Simulation summary

We ran HSE12s on NbMnRuIr (No. 216) (+0.5% biaxial strain in the (111) plane) and found that its calculated E_gap is 0.00 eV.
We ran HSE06 hybrid DFT on SrMg2PAs (P3m1) and found that its calculated E_gap is 2.00 eV.
We ran DFT (PBEsol) on InHHfF6 (P1) and found that its mean atomic volume is 18.3 Å^3/atom.
We ran r2SCAN meta-GGA on In4Al3P6Bi (No. 8) and found that its electron band mass is 0.11 mₑ.
We ran GFN1-xTB (tight binding) on wurtzite GaAs (P63mc) (+4.5% shear strain between [0001] and [11-20]) and found that its lowest Γ-point phonon frequency excluding acoustic modes (imaginary reported as negative) is 47.13 1/cm.
When Ag3TaSSe3 (No. 160) (-1.5% biaxial strain in the (0001) plane) is calculated with r2SCAN+D3(BJ)-ATM+SOC, the ΔE vs. the undeformed cell is 1.106 meV atom⁻¹ and the mean in-plane stress σ_∥ (positive = tensile) is -0.411 GPa.
We ran PET-OMat-S (machine-learned potential) on PtAl4Ge (No. 123) and found that its mean atomic volume is 18.2 Å^3/atom.
When In2Ga2AlP5 (No. 119) is calculated with r2SCAN meta-GGA, the formation energy from the elements is -0.49 eV atom⁻¹.
We ran GFN1-xTB (tight binding) on Si7C (Amm2) (-2% biaxial strain in the (010) plane) and found that its density of states within about 0.2 eV of the Fermi energy is 0.168 states/eV per atom, its ΔE vs. the undeformed cell is 7.888 meV atom⁻¹ and its mean in-plane stress σ_∥ (positive = tensile) is -3.200 GPa.
We ran DFT (PBEsol) on YV2Ga2 (No. 139) (remark: without LO-TO splitting) and found that its highest phonon wavenumber at q = 0 (without LO–TO splitting) is 277 1/cm.
When TaNbAu8 (Cmmm) is calculated with r2SCAN meta-GGA, the calculated E_gap is 0.00 eV.
We ran r2SCAN meta-GGA on BaNiSn3 (I4mm) (+2% biaxial strain in the (001) plane, other dimensions held) and found that its average nearest-neighbor distance is 2.804 Å, its minimum first-shell coordination distance d_min of Ni is 2.575 Å and its longest Ni–neighbour distance in the first coordination sphere is 2.647 Å.